Simulation summary

1. (101)-oriented alpha-cristobalite SiO<sub>2</sub> with 4.9 Q3 Si-OH surface sites per nm², band of the antisymmetric Si-C stretch of CH3 bonded to Si (mixed with the rock of CH3 bonded to Si; skeletal bend at Si bonded to two C and two O; one mode per cell) at the reacting site after the step O-H* + SiMe3(OMe) → O-SiMe2(OMe)* + CH4, computational cell 1.6 nm² in area: rev-vdW-DF2 (remark: not checked against measurements; the product may have lower forms) IR band intensity per simulation cell (electric field along the surface normal) 5.4 km/mol
2. (0001)-oriented β-Si<sub>3</sub>N<sub>4</sub> with 6.0 NH<sub>2</sub> and 6.0 NH surface species per nm², band of the antisymmetric C-H stretch of CH2 bonded to C and N (mixed with the C-H stretch of CH3 bonded to N; 2 modes per cell) at the reacting site after the step N-Hf(NH2)(NEtMe)2* + NH3 → N-Hf(NH2)2(NEtMe)* + HNEtMe (earlier: Hf(NEtMe)4 binds at N-H and loses NEtMe as HNEtMe, then NH3 replaces the grafted group's NEtMe with NH2, releasing HNEtMe), computational cell 1.5 nm² in area: rev-vdW-DF2 (remark: not checked against measurements; the product may have lower forms) IR band intensity per simulation cell (electric field along the surface normal) 66 km/mol
3. clean Mo(110) surface, band of the antisymmetric C-H stretch of CH3 bonded to C (4 modes per cell) at the reacting site after the step AlMe2(OiPr) → AlMe(OiPr)* + Me*, computational cell 1.1 nm² in area: r2SCAN+rVV10 (remark: not checked against measurements; the product may have lower forms) IR band intensity per simulation cell (electric field along the surface normal) 9.7 km/mol
4. amorphous InGaZnO<sub>4</sub> surface with 6.9 OH groups per nm², band of the bend of OH bonded to Al and In (the higher in wavenumber of 2 such; one mode per cell) at the reacting site before the step O-H* + O-AlCl2* → (O)2AlCl* + HCl (earlier: AlCl3 monomer binds at O-H and loses Cl as HCl), computational cell 1.2 nm² in area: DFT (PBEsol) (remark: not checked against measurements; one small patch, and a learned potential made the glass; other bonds also changed, which the equation doesn't show; rough, from few k-points) integrated IR absorption intensity per cell, summed over both in-plane polarisations 68 km/mol
5. clean Ru(0001) surface, band of the antisymmetric C-H stretch of CH3 bonded to three Ru (one mode per cell) at the reacting site after the step AlMe2(OiPr) → AlMe(OiPr)* + Me*, computational cell 1.0 nm² in area: DFT (PBEsol) (remark: not checked against measurements; the product may have lower forms) IR band intensity per simulation cell (electric field along the surface normal) 0.0 km/mol
6. Si(100)-(2×1), with one H on each dimer atom, band of the Si-H stretch of SiH bonded to three Si (4 modes per cell) at the reacting site after the step Si-H* + MoOCl4 → Si-MoOCl3* + HCl, 1.2 nm² cell: rev-vdW-DF2 (remark: not checked against measurements; the product may have lower forms) IR band intensity per simulation cell (electric field along the surface normal) 5.4 km/mol
7. hydroxylated monoclinic HfO2(001), with 7.6 bridging OH per nm², band of the bend of OH bonded to two Hf (the 2nd highest in wavenumber of 5 such; 4 modes per cell) at the reacting site before the step O-H* + HfCl4 → O-HfCl3* + HCl, 1.1 nm² cell: r2SCAN+rVV10 (remark: not checked against measurements) IR band intensity per simulation cell (electric field along the surface normal) 62 km/mol
8. hydroxylated α-Al<sub>2</sub>O<sub>3</sub>(0001) surface with 15.3 bridging OH groups per nm², band of the O-H stretch of hydrogen-bonded OH bonded to two Al (one mode per cell) at the reacting site after the step O-H* + Ru(EtCp)2 → O-Ru(EtCp)* + EtCpH, computational cell 1.4 nm² in area: r2SCAN+rVV10 (remark: not checked against measurements; the product may have lower forms) IR band intensity per simulation cell (electric field along the surface normal) 0.0 km/mol